Calculated properties

According to hybrid DFT (HSE06), Ir5RhSi4 (C2/m) (+3.6% biaxial strain in the (001) plane) has a calculated bandgap energy of 0.00 eV.

At the RS-DDH level, AlBAs2 (P-4m2) (-0.75% biaxial strain in the (001) plane) shows a calculated bandgap energy of 1.13 eV.

According to hybrid DFT (HSE06), Zn3Cd3Se5Te (No. 156) has a calculated bandgap energy of 1.37 eV.

At the SCAN level, Sn2SrCs2S4 (No. 12) shows a calculated bandgap energy of 1.12 eV.

At the hybrid DFT (HSE06) level, Ni2CuAuSn8 (I4/mmm) shows a calculated bandgap energy of 0.00 eV.

According to HISS, Zr3CuAu2Ga3Sn3 (P-1) (-3% biaxial strain in the (010) plane, other dimensions held) has a calculated bandgap energy of 0.00 eV.

According to hybrid DFT (HSE06), LiAu (lithium auride) (No. 129) (superlattice period 4 + 4) has a calculated bandgap energy of 0.00 eV.

At the DFT (r2SCAN) level, SnCa3Te4 (No. 221) shows a calculated bandgap energy of 0.61 eV.

At the HSE12s level, beta1-trinickel silicide shows a calculated bandgap energy of 0.00 eV. In the lab, Ni3Si (Pm-3m) shows a band gap of 0 eV (metallic, no gap).

According to r²SCANh, rhombohedral gadolinium oxide fluoride (remark: doubtful: the step to a band edge, which was taken from another method's bands, may not hold here) has a calculated bandgap energy of 6.01 eV.

According to DFT (r2SCAN), Hg3MgSeTe3 (No. 160) (at the lattice parameters of CdHg3SeTe3) has a calculated bandgap energy of 0.27 eV.

According to DFT (r2SCAN), NbHf3CN3 (No. 156) has a calculated bandgap energy of 0.00 eV.